Computed values

Formula  Symmetry  System  Method  Remark  Result
Sn2STe  -  2D sheet, under an in-plane biaxial strain of +1%  PBE  -  mean distance to the closest neighbouring atom 2.731 Å; vertical height h between the lowest and highest atoms 2.901 Å; smallest first-neighbour distance of tin 2.561 Å; first-shell Sn bond distance (max.) 3.138 Å
LaIrGe  #109  +1.6% strain along the [001] axis, no transverse cell relaxation  r²SCAN  -  mean distance to the closest neighbouring atom 2.692 Å; smallest first-neighbour distance of iridium 2.464 Å; first-shell Ir bond distance (max.) 2.480 Å
A15 Cr3Ir  -  +1.6% strain along the [110] axis, no transverse cell relaxation  r²SCAN  -  mean distance to the closest neighbouring atom 2.371 Å; smallest first-neighbour distance of chromium 2.301 Å; first-shell Cr bond distance (max.) 2.865 Å
TaZr2C3  I4/mmm  on the lattice of TaZr2N3  PBEsol  -  mean distance to the closest neighbouring atom 2.211 Å; mean bond length between the C site and its 6 nearest neighbours 2.246 Å
ScBi2FeO6  #146  +2.4% strain along the [0001] axis, no transverse cell relaxation  PBEsol  -  mean distance to the closest neighbouring atom 2.058 Å; smallest first-neighbour distance of bismuth 2.276 Å; first-shell Bi bond distance (max.) 2.520 Å
Ag2PdSn  P3m1  on the lattice of Ag2CuSn  PBEsol  -  mean distance to the closest neighbouring atom 2.745 Å; mean bond length between the Pd site and its 12 nearest neighbours 2.888 Å
YbC6  #194  (0001) plane strained biaxially by -2.25%, remaining dimensions unchanged  PBEsol  -  mean distance to the closest neighbouring atom 1.578 Å; smallest first-neighbour distance of ytterbium 2.596 Å; first-shell Yb bond distance (max.) 2.596 Å
CrMoN2  Cm  +2.4% biaxial strain in the (100) plane, other dimensions held  PBEsol  doubtful: the cells may differ in a second way, such as a distortion that only some of them made, so their differences needn't come from the stated change  mean distance to the closest neighbouring atom 2.040 Å; smallest first-neighbour distance of molybdenum 2.084 Å; first-shell Mo bond distance (max.) 2.210 Å
Ru4GeSi3  #146  (0001) plane strained biaxially by -4.5%, remaining dimensions unchanged  r²SCAN  -  mean distance to the closest neighbouring atom 2.351 Å; smallest first-neighbour distance of germanium 2.440 Å; first-shell Ge bond distance (max.) 2.882 Å
Cd6ZnS7  Cm  +1.12% shear strain between [100] and [010]  PBEsol  -  mean distance to the closest neighbouring atom 2.467 Å; smallest first-neighbour distance of cadmium 2.513 Å; first-shell Cd bond distance (max.) 2.533 Å
WReS4  -  2D sheet, under an in-plane biaxial strain of +0.5%  PBEsol  -  mean distance to the closest neighbouring atom 2.382 Å; vertical height h between the lowest and highest atoms 3.276 Å; smallest first-neighbour distance of tungsten 2.395 Å; first-shell W bond distance (max.) 2.442 Å
IrRhCo8  #156  (0001) plane strained biaxially by +1.5%, remaining dimensions unchanged  PBE  -  mean distance to the closest neighbouring atom 2.518 Å; smallest first-neighbour distance of iridium 2.623 Å; first-shell Ir bond distance (max.) 2.633 Å
GeSi2O6  C2  +1.5% shear strain between [010] and [100]  PBEsol  -  mean distance to the closest neighbouring atom 1.638 Å; smallest first-neighbour distance of oxygen 1.621 Å; first-shell O bond distance (max.) 1.745 Å
Co2AgAu  P-6m2  +2.25% uniaxial strain along [1-100], other dimensions held  PBEsol  -  mean distance to the closest neighbouring atom 2.700 Å; smallest first-neighbour distance of cobalt 2.692 Å; first-shell Co bond distance (max.) 2.757 Å
baddeleyite titanium(IV) oxide  -  (001) plane strained biaxially by +1.6%, remaining dimensions unchanged  PBEsol  -  mean distance to the closest neighbouring atom 1.921 Å; smallest first-neighbour distance of oxygen 1.881 Å; first-shell O bond distance (max.) 2.259 Å
Cr3Se4  -  2D sheet, +1% uniaxial strain along the shortest lattice vector  PBEsol  -  mean distance to the closest neighbouring atom 2.497 Å; vertical height h between the lowest and highest atoms 8.993 Å; smallest first-neighbour distance of selenium 2.434 Å; first-shell Se bond distance (max.) 2.681 Å; lateral strain ε_lat (in-plane) -0.282 %
MoSnTe4  #156  -  rVV10  doubtful  mean distance to the closest neighbouring atom 2.916 Å; lattice parameter a 3.880 Å; unit-cell parameter c 13.84 Å
LuLaTe6  -  2D sheet, under an in-plane biaxial strain of -0.75%  PBE  -  mean distance to the closest neighbouring atom 3.129 Å; vertical height h between the lowest and highest atoms 9.380 Å; smallest first-neighbour distance of tellurium 3.060 Å; first-shell Te bond distance (max.) 3.414 Å
SbNbSe4  -  sheet, +3% biaxial strain in its plane  PBE  -  mean distance to the closest neighbouring atom 2.654 Å; vertical height h between the lowest and highest atoms 3.026 Å; smallest first-neighbour distance of niobium 2.595 Å; first-shell Nb bond distance (max.) 2.658 Å
TiN (titanium(III) nitride)  -  in the VN lattice  PBE  -  mean distance to the closest neighbouring atom 2.058 Å; mean bond length between the Ti site and its 6 nearest neighbours 2.058 Å
wurtzite indium monoantimonide  -  under +0.75% shear between [1-100] and [11-20]  LDA  -  mean distance to the closest neighbouring atom 2.786 Å; smallest first-neighbour distance of indium 2.786 Å; first-shell In bond distance (max.) 2.796 Å
Cu2NiSn  Pm  +3% shear strain between [001] and [010]  LDA  -  mean distance to the closest neighbouring atom 2.541 Å; smallest first-neighbour distance of nickel 2.523 Å; first-shell Ni bond distance (max.) 2.802 Å
W2Se3Te  -  sheet, +1% biaxial strain in its plane  PBE  -  mean distance to the closest neighbouring atom 2.583 Å; vertical height h between the lowest and highest atoms 3.540 Å; smallest first-neighbour distance of tellurium 2.729 Å; first-shell Te bond distance (max.) 2.732 Å
Mn2SeTe  P2/m  +3% uniaxial strain along [001], other dimensions held  r²SCAN  -  mean distance to the closest neighbouring atom 2.824 Å; smallest first-neighbour distance of selenium 2.824 Å; first-shell Se bond distance (max.) 2.902 Å
Ba3Ti3O8  C2/m  +2% uniaxial strain along [100], other dimensions held  PBE  -  mean distance to the closest neighbouring atom 2.160 Å; smallest first-neighbour distance of oxygen 1.901 Å; first-shell O bond distance (max.) 2.083 Å
Cd7ZnSe8  #156  under +1.2% shear between [11-20] and [0001]  r²SCAN  -  mean distance to the closest neighbouring atom 2.617 Å; smallest first-neighbour distance of zinc 2.457 Å; first-shell Zn bond distance (max.) 2.574 Å
BaPbSn2O6  #38  in the SrPbSn2O6 lattice  PBE  -  mean distance to the closest neighbouring atom 2.171 Å; mean bond length between the Ba site and its 12 nearest neighbours 2.921 Å
fergusonite lanthanum orthoniobate  -  (001) plane strained biaxially by +3%, remaining dimensions unchanged  PBEsol  -  mean distance to the closest neighbouring atom 1.981 Å; smallest first-neighbour distance of oxygen 1.858 Å; first-shell O bond distance (max.) 1.911 Å
TiCo2Ta  #123  under +2.4% shear between [001] and [110]  PBEsol  -  mean distance to the closest neighbouring atom 2.568 Å; smallest first-neighbour distance of cobalt 2.568 Å; first-shell Co bond distance (max.) 2.609 Å
NbSSe  -  2D sheet  PBEsol  -  mean distance to the closest neighbouring atom 2.495 Å; vertical height h between the lowest and highest atoms 3.326 Å; lattice parameter a 3.361 Å; unit-cell edge length b 5.836 Å; mean bond length between the Nb site and its 6 nearest neighbours 2.525 Å
PtPdSi2  #31  (001) plane strained biaxially by -3%, remaining dimensions unchanged  PBE  -  mean distance to the closest neighbouring atom 2.415 Å; smallest first-neighbour distance of silicon 2.409 Å; first-shell Si bond distance (max.) 2.735 Å
monoclinic hafnium(IV) oxide  -  (001) plane strained biaxially by +3%, remaining dimensions unchanged  PBEsol  -  mean distance to the closest neighbouring atom 2.111 Å; smallest first-neighbour distance of hafnium 2.081 Å; first-shell Hf bond distance (max.) 2.323 Å